| Compound | Space group | Functional | Result |
|---|---|---|---|
| Ni11Sc3Si4 | P6_3/mmc | r²SCAN | shear modulus of elasticity 77.3 GPa; Young's modulus (Y) 203 GPa; Poisson's ratio ν 0.31; calculated density 6.68 g cm⁻³; bulk modulus B 177 GPa; universal anisotropy index (5G_V/G_R + K_V/K_R − 6) 0.05 |
| neodymium orthoborate (NdBO3) | Pnma | r²SCAN | formation energy from the elements -3.29 eV per atom |
| Zn5Ag7Ba | Imm2 | r²SCAN | free-carrier plasma energy without interband screening 5.38 eV; minimum unscreened plasma energy over polarizations 5.16 eV; plasmonic quality factor −ε_1/ε_2 at 633 nm 1.4; solar absorptance α_s (opaque) 22 %; daylight transmission at 10 nm thickness 32 %; hyperbolic spectral bandwidth Δ(ħω) 0.00 eV |
| La2SbTe | Pmmn | r²SCAN+rVV10 | La 5d partial density of states at the Fermi level per eV per La atom 0.65; La 4f partial density of states at the Fermi level per eV per La atom 0.13; Sb 5s partial density of states at the Fermi level per eV per Sb atom 0.003; Sb 5p partial density of states at the Fermi level per eV per Sb atom 0.089; Te 5s partial density of states at the Fermi level per eV per Te atom 0.003; Te 5p partial density of states at the Fermi level per eV per Te atom 0.058 |
| Ba4Ir3O10 | P21/c | r²SCAN | elastic stiffness C46 2.9 GPa |
| GaCrTeO6 | P42nm | r²SCAN+U shifted to the HSE06 gap | direct-transition absorption onset at α = 1 × 10⁴ cm⁻¹ 4.27 eV; calculated offset of the absorption onset above the band gap 0.70 eV; direct-transition absorption onset at α = 10 × 10⁴ cm⁻¹ 5.05 eV; optical absorption coefficient for vertical transitions at a wavelength of 589 nm 0.00 per μm; η_max of an ideal 0.5 μm thick solar cell (direct transitions only) 0.0 % |
| GaIn2I3 | Immm | HSE06 | calculated minimum direct energy gap 1.57 eV; calculated fundamental gap including spin–orbit effects 1.45 eV; calculated smallest direct gap including spin–orbit coupling (SOC) 1.51 eV |
| Ni2Sc3Si4 | Pnma | r²SCAN | mean atomic volume 15.3 Å3/atom |
| Pd(BF4)F | P4/n | r²SCAN | Pugh's ratio B/G 1.80; speed of longitudinal sound waves 4.10 km s⁻¹; transverse elastic wave velocity v_t 2.32 km s⁻¹; mean acoustic wave velocity 2.58 km s⁻¹; Debye temperature 331 K; minimum lattice thermal conductivity 0.90 W m-1 K-1 |
| CuBiO2 | Immm | r²SCAN with spin–orbit coupling | energy separation of the spin-split valence bands 0.00 meV; valence-band spin-splitting strength α_v 0.00 eV Å; spin splitting of the conduction band 0.00 meV; coefficient α of the linear-in-k spin splitting in the conduction band 0.00 eV Å |
| LiHC2O2 | P-1 | r²SCAN | electron effective mass along an axis tilted 18 degrees from [10−1] 2.6 m_e; electron effective mass along an axis tilted 31 degrees from [101] 3.6 m_e; electron effective mass at 12° from the b axis 14 m_e |
| CeNaP2S6 | P-1 | r²SCAN | mean Bader charge on sodium atoms 0.89 e; mean Bader charge on cerium atoms 1.94 e; mean Bader charge on phosphorus atoms 1.36 e; mean Bader charge on sulfur atoms -0.92 e |